Calculated properties

| Formula | Symmetry | System | Method | Remark | Result |
|---|---|---|---|---|---|
| free-standing rutile (P42/mnm) TiO2(110) slab with 4 cation layers | - | 2×1 cell, with 1 × (O replaced by 2 F) on each face per 38 Å² cell | r2SCAN on r2SCAN+rVV10 geometries | not checked against measurements | surface energy (mean of both faces, relative to the crystal and free HF and H2O at 0 K) -0.03 J/m^2; reaction energy relative to the bare film per O replaced by 2 F, consuming HF and releasing H2O (negative if favorable) -1.505 eV; magnitude of the vacuum-level offset between the two faces 0.00 eV |
| isolated slab with 6 metal-atom layers built from bulk P42/nmc HfO2 in the (110) orientation | - | orientation referred to a 3.6 Å × 3.6 Å × 5.2 Å cell, 2×1 periodic cell, uncovered faces, symmetry kept fixed | HSE06 on r2SCAN+rVV10 geometries | not checked against measurements; keeps its phase only while its symmetry is held | surface energy (mean of both faces) 1.86 J/m^2; energy difference E − Em (m: bulk monoclinic P21/c phase) 658.3 meV per cation; magnitude of the vacuum-level offset between the two faces 0.00 eV |
| Ni2Al3 intermetallic | P-3m1, #164 | (11-21) surface, outer planes as cut: Ni/Al/Al/Ni at depths of 0.0/0.4/0.9/1.3 Å, axes: 4.0 × 4.0 × 4.9 Å | rev-vdW-DF2 | not checked against measurements | surface energy (at mid-range chemical potentials) 2.26 J/m^2; surface energy (Al-poor limit) 2.22 J/m^2; surface energy (Al-rich limit) 2.31 J/m^2 |
| a free-standing (-101) film of 7 cation layers cut from monoclinic (P21/c) Hf0.5Zr0.5O2 | - | Hf and Zr in alternate planes, bare | r2SCAN+rVV10 | not checked against measurements | surface energy (mean of both faces) 1.73 J/m^2; energy difference E − Em (m: bulk monoclinic P21/c phase) 540.3 meV per cation; magnitude of the vacuum-level offset between the two faces 0.02 eV |
| Pd2Si (palladium silicide) | P-62m, #189 | (10-10) surface, outer planes as cut: Si/Pd/Pd2Si/Pd at depths of 0.0/0.4/1.9/3.4 Å | RPBE//rev-vdW-DF2 | not checked against measurements | surface energy (at mid-range chemical potentials) 1.51 J/m^2 |
| freestanding ZrO2 membrane with (100) faces and 6 cation layers, derived from the polar oIII polymorph (Pca2_1) | - | polar axis: c, supercell: 2x1, adsorbates: none | HSE06 on r2SCAN+rVV10 geometries | not checked against measurements | surface energy (mean of both faces) 1.37 J/m^2; energy difference E − Em (m: bulk monoclinic P21/c phase) 430.2 meV per cation; bulk energy of the parent phase with respect to monoclinic P21/c bulk 62.7 meV per cation; magnitude of the vacuum-level offset between the two faces 0.00 eV |
| β-Ga2O3 film (C2/m phase, (-201) orientation, free-standing, 6 cation layers) | - | indexed using lattice parameters 12.2, 3.0 and 5.8 Å, 2×1 simulation cell, 2 NH3 per 45 Å² added to each of the two surfaces | PBEsol on r2SCAN+rVV10 geometries | not checked against measurements | surface energy (mean of both faces, relative to the crystal and free NH3 at 0 K) 0.12 J/m^2; energy relative to the bulk β (C2/m) phase and free NH3 at 0 K 27.7 meV per cation; energy of adsorption on the initially bare film, per NH3 (negative when energetically favoured) -1.114 eV |
| TiSi2 | Fddd | (001) surface, axes: 4.8 × 8.3 × 8.5 Å | optB88-vdW//rev-vdW-DF2 | not checked against measurements; in this method the crystal is unstable against its neighbouring phases | surface energy 1.99 J/m^2 |